| Formula | Symmetry | Case | Functional | Result |
|---|---|---|---|---|
| Hf5TiN6 | C2/m | - | MACE-MPA-0 (machine-learned potential) | Hill-averaged shear modulus GH 133.8 GPa; aggregate Young's modulus Y (VRH) 345.7 GPa; Poisson's ratio (Hill) 0.292; polycrystalline longitudinal elastic wave velocity vl 6.045 km s⁻¹; polycrystalline transverse sound velocity 3.276 km s⁻¹; Debye temperature ΘD from the average sound velocity 484.0 K |
| monoclinic Ag2Cu3InSn2 | #6 | ε_biax = +1% in the (100) plane | DFT (r2SCAN) | V/N 18.2 A^3/atom |
| tetragonal ordered AsOBr0.5I0.5 | #99 | - | PBE+D3 | frequency of the lowest Γ-point optical mode (negative values denote imaginary frequencies) -128.9 1/cm |
| rhombohedral HfSi2N4 | #160 | ε_biax = -2% in the (11-20) plane | HSE06@PBE | calculated band-gap energy 3.49 eV |